{"formula": "Ta adatom on a freestanding 2H-WSe2 monolayer", "xc": "r²SCAN+rVV10", "most stable charge with Fermi level in mid gap [e]": 0.00}
{"formula": "a vacancy of O beside a vacancy of O in the same plane in free-standing monolayer SnO", "xc": "rev-vdW-DF2", "remark": "a further charge may be stable", "most stable charge with Fermi level in mid gap [e]": 0.00}
{"formula": "Pb on Sn's site in free-standing monolayer 1T-SnS2", "xc": "rev-vdW-DF2", "most stable charge with Fermi level in mid gap [e]": 0.00}
{"formula": "Au adatom on a freestanding 2H-MoSe2 monolayer", "xc": "HSE", "most stable charge with Fermi level in mid gap [e]": 0.00, "highest stable charge [e]": 1, "lowest stable charge [e]": -1}
{"formula": "Ni_N defect in a freestanding h-BN monolayer", "xc": "rev-vdW-DF2", "most stable charge with Fermi level in mid gap [e]": 0.00}
{"formula": "OH on S's site in free-standing monolayer GaS", "xc": "rev-vdW-DF2", "most stable charge with Fermi level in mid gap [e]": 1}
{"formula": "Janus 2H MoSSe monolayer (no substrate) with substitutional Se_Mo", "xc": "dielectric-dependent range-separated hybrid r²SCAN", "most stable charge with Fermi level in mid gap [e]": 0.00, "highest stable charge [e]": 1, "lowest stable charge [e]": -1}
{"formula": "Y substituting for Mo in free-standing monolayer 2H-MoS2", "xc": "r²SCAN+rVV10", "remark": "a further charge may be stable", "most stable charge with Fermi level in mid gap [e]": -1}
{"formula": "Y substituting for Te in free-standing monolayer 2H-MoTe2", "xc": "HSE", "most stable charge with Fermi level in mid gap [e]": 0.00, "highest stable charge [e]": 1, "lowest stable charge [e]": -1}
{"formula": "F adatom on freestanding monolayer 1T-PtSe2", "xc": "r²SCAN+rVV10", "most stable charge with Fermi level in mid gap [e]": 0.00}
{"formula": "N adatom on freestanding monolayer 1T-HfS2", "xc": "rev-vdW-DF2", "remark": "a further charge may be stable", "most stable charge with Fermi level in mid gap [e]": 0.00}
{"formula": "an adatom of Bi on free-standing monolayer GaSe", "xc": "HSE", "most stable charge with Fermi level in mid gap [e]": 0.00, "highest stable charge [e]": 1, "lowest stable charge [e]": 0.00}